r2SCAN run on (101) BaRhSn₄ surface [Pmma] finished: work function = 3.37 eV
r2SCAN run on (107) Co₄Pd₃ surface [I4/mmm] finished: work function = 4.82 eV
r2SCAN run on (210) CoPV surface [Pnma] finished: work function = 4.51 eV
r2SCAN run on (110) B2 BePd surface [Pm-3m] finished: work function = 5.07 eV
r2SCAN run on (001) N₄TaTi₄ surface [I4/m] finished: work function = 2.93 eV
r2SCAN+rVV10 run on (021) Fe₅Sn surface [Cmmm] finished: work function = 4.04 eV
r2SCAN run on (100) As₄Pr₅S surface [I4/m] finished: work function = 3.29 eV
r2SCAN run on (100) HgLiMg₃ surface [Cmcm] finished: work function = 3.91 eV
PBEsol run on (010) S₂Sc₃Si surface [Immm] finished: work function = 3.43 eV
r2SCAN run on (103) GaRhSc₂ surface [P4/mmm] finished: work function = 3.72 eV
PBEsol run on ErCu2In [Fm-3m], (110) surface finished: work function = 3.74 eV
r2SCAN run on (112) Fe₈In₂Si surface [C2/m] finished: work function = 4.57 eV